c-BN(110) with a Zr₂Rh overlayer
functional: r2SCAN with HSE06 band edges
remark: this method failed its lab check
n-type SBH: 3.19 eV
p-type SBH: 2.59 eV

NiSi₀.₅Ge₀.₅(010) contact on Si₀.₅Ge₀.₅(001) with Sb at the Ge or Si site of the interface, 1.62×10¹⁴ cm⁻²
functional: HSE
remark: an idealized interface; the same calculation in r2SCAN failed its lab check
Schottky barrier height for electrons, φBn: 0.50 eV
p-type Schottky barrier height: 0.42 eV

4H-SiC(0001) with a TiGe₂ overlayer
functional: r2SCAN with HSE06 band edges
remark: this method failed its lab check
n-type SBH: 1.39 eV
p-type SBH: 1.74 eV

In(101)/Sc₂Si₂O₇(110) (thortveitite structure) stack
functional: r2SCAN+rVV10 with HSE06 band edges
n-type SBH: 1.58 eV

a-CaMgO₂ deposited on ML MoS₂
functional: r2SCAN with hybrid band edges
remark: a learned potential made the glass; this method failed its lab check
electron injection barrier: 3.368 eV
hole injection barrier: -0.182 eV

Cu₃Au(111)/ZrO₂(110) (polar orthorhombic hafnia structure) stack
functional: r2SCAN+rVV10 with HSE06 band edges
n-type SBH: 2.47 eV

TaAs(103) (I4₁md)/ZnCN₂(110) (I4̄2d) interface
functional: r2SCAN+rVV10 with HSE06 band edges
remark: this method failed a lab check: a barrier's change between two metals on one substrate
n-type SBH: 2.95 eV
p-type SBH: 1.97 eV

VIr₃(110) (Pm3̄m)/AlP(110) (F4̄3m) interface
functional: r2SCAN+rVV10 with HSE06 band edges
remark: this method failed a lab check: a barrier's change between two metals on one substrate
n-type SBH: 0.82 eV
p-type SBH: 1.45 eV

ZnSe(110) with a Pb overlayer
functional: r2SCAN with HSE06 band edges
remark: this method failed a lab check: a barrier's change between two contacts on one III–V crystal; this method failed a lab check: a barrier's change between two nitrides or other such compounds on Si or Ge
n-type SBH: 0.90 eV
p-type SBH: 1.39 eV
expt.: Pb on ZnSe: Schottky barrier for electrons 1.16 eV (300 K, n-type)

Ti₃SiC₂(0001) (P6₃/mmc)/InGaN₂(100) (Pmc2₁) [wurtzite (11-20)] interface
functional: r2SCAN+rVV10 with HSE06 band edges
remark: this method failed a lab check: a barrier's change between two metals on one substrate
n-type SBH: -0.18 eV
p-type SBH: 1.77 eV

SiGe(001) with an AuCu overlayer
functional: r2SCAN with HSE06 band edges
remark: this method failed its lab check
n-type SBH: 0.81 eV
p-type SBH: 0.23 eV

CdTe(110) with an In overlayer
functional: r2SCAN with HSE06 band edges
remark: this method failed a lab check: a barrier's change between two contacts on one III–V crystal; this method failed a lab check: a barrier's change between two nitrides or other such compounds on Si or Ge
n-type SBH: 0.07 eV
p-type SBH: 1.17 eV
expt.: In on CdTe: Schottky barrier for electrons 0.69 eV (300 K, n-type, highest reported value)